{"formula": "Sn2Pb3Ge3Te2Se6", "sg": "Cm", "xc": "hybrid DFT (HSE06)", "remark": "doubtful: it includes the strain energy of another functional's geometry", "energy of mixing from SnGe3TeSe3 and SnPb3TeSe3 in the Pm structure [meV/atom]": -24.98}